DFT results

Compound & Space group & Method & Result \\
\hline
Co$_{8}$Mg$_{3}$Y & #160 & r2SCAN + SOC & magnetocrystalline anisotropy coefficient 0.28 MJ/m³; MAE 0.037 meV per magnetic atom; magnetocrystalline anisotropy field μ₀H_A 0.83 T \\
CoFe$_{3}$Y$_{2}$Si$_{4}$ & #115 & r2SCAN + SOC & magnetocrystalline anisotropy coefficient -0.38 MJ/m³; MAE -0.12 meV per magnetic atom \\